{"compound": "AsGa", "system": "vacancy–As complex (V_Ga–As_Ga)", "method": "DFT-HSE06", "remark": "As_Ga–v_Ga(+1) can rearrange into a lower defect; As_Ga–v_Ga can rearrange into a lower defect; shallow levels aren't counted", "max. stable charge state [e]": 1}
{"compound": "MgZn7O8", "space_group": "P3m1", "system": "Al on Mg's site", "method": "r2SCAN with HSE06 band edges", "trap level E_t − E_v (0/+) [eV]": 2.77, "trap depth E_c − E_t (0/+) [eV]": 0.04}
{"compound": "CFN2Y", "space_group": "P2_1/m", "system": "N vacancy, Wyckoff position 2e at (0.56, 0.25, 0.78)", "method": "DFT-HSE06", "remark": "further charges may be stable", "trap level E_t − E_v (0/+) [eV]": 3.94, "trap depth E_c − E_t (0/+) [eV]": 0.62, "trap level E_t − E_v (−/0) [eV]": 4.31, "trap depth E_c − E_t (−/0) [eV]": 0.24}
{"compound": "Ge3O12Sb4", "space_group": "I-43d", "method": "DFT-r2SCAN", "E_f [eV/atom]": -1.59}
{"compound": "Al3Ni2Y", "space_group": "P6/mmm", "system": "Sr as a dilute alloying solute", "method": "DFT-r2SCAN", "remark": "it replaces Y; with a chemical potential of -0.92 eV for the replaced atom", "enthalpy of dissolution of the solute from its elemental form [eV]": 0.54}
{"compound": "MoS1.879Te0.121", "space_group": "R3m", "system": "random alloy", "method": "r2SCAN+rVV10", "average nearest-neighbor distance d(Mo–S) [Å]": 2.41, "average nearest-neighbor distance d(Mo–Te) [Å]": 2.70}
{"compound": "rutile F2Mg", "system": "substitutional S on the F site, defect formation energy minimized over growth conditions", "method": "r2SCAN with HSE06 band edges", "remark": "further charges may be stable", "defect formation energy at mid-gap [eV]": 3.15}
{"compound": "OsSSb (100) surface", "space_group": "P2_1/c", "system": "S termination above Os, from the bulk band edges", "method": "DFT-HSE06", "ionization potential [eV]": 5.37}
{"compound": "rock-salt PbTe", "space_group": "Fm-3m", "system": "(111) surface, ending in half a plane of Te over Pb, from the bulk band edges", "method": "r2SCAN+rVV10", "E_vac − E_CBM [eV]": 4.18, "lab value": "PbTe (Fm-3m): electron affinity = 4.6 eV"}
{"compound": "CaO8P2SnSr (001) surface", "space_group": "P2_1/m", "system": "Sn termination above O", "method": "DFT-r2SCAN", "theoretical band gap at the surface [eV]": 4.73}
{"compound": "pyrite-type RuTe2", "system": "substitutional I on the Te site, defect formation energy minimized over growth conditions", "method": "r2SCAN with HSE06 band edges", "energy of formation for net charge +1 with the electron chemical potential at the VBM [eV]": 0.54, "energy of formation for net charge 0 with the electron chemical potential at the VBM [eV]": 1.27}
{"compound": "Cl6Ti2V", "space_group": "C2/m", "method": "r2SCAN+U+rVV10", "layer thickness between outermost atomic planes [Å]": 2.83, "layer strain upon isolation from the bulk [%]": 0.0, "bulk interlayer spacing [Å]": 5.80, "d_min (interlayer, atom to atom) [Å]": 3.65}
{"compound": "Bi6O15P2Zn", "space_group": "C2", "system": "substitutional N on the O site, 4c position, (x, y, z) = (0.18, 0.69, 0.85), growth chemical potentials minimizing the defect's E_form", "method": "r2SCAN with HSE06 band edges", "defect formation energy at mid-gap [eV]": 2.82}
{"compound": "hexagonal GeSb2Te4", "space_group": "R-3m", "method": "r2SCAN+rVV10", "energy above the hull (EAH) [meV/atom]": 8, "atomisation energy per atom [eV/atom]": 2.91, "volumetric mass density [g cm⁻³]": 6.33, "formation enthalpy with spin-orbit coupling [eV/atom]": -0.096, "lab value": "density = 6.467 g/cm³ (stable, layered, calculated from lattice parameters), formation enthalpy = -79.14 kJ/mol, or -0.1172 eV/atom (layered tetradymite-like, 298 K, silver-saturated, extrapolated from 455-505 K, EMF of galvanic cells)"}
{"compound": "marcasite FeS2 (010) surface", "space_group": "Pnnm", "system": "S termination above Fe, from the bulk band edges", "method": "DFT-r2SCAN", "ionization potential [eV]": 5.10}
{"compound": "monoclinic ErKO8W2", "system": "neutral K vacancy, K-rich chemical potentials", "method": "DFT-r2SCAN", "energy of formation with atoms fixed at their unrelaxed positions [eV]": 6.11, "change in the non-4f part of the net moment [μB]": 0.8}